- ordered In0.8Al0.2P (R3m): GFN1-xTB (tight binding) Voigt–Reuss–Hill shear modulus 26.45 GPa, polycrystalline Young's modulus (Hill) 70.20 GPa, stiffness matrix element C11 106.0 GPa, stiffness matrix element C12 50.94 GPa, stiffness matrix element C13 44.20 GPa, stiffness matrix element C33 117.3 GPa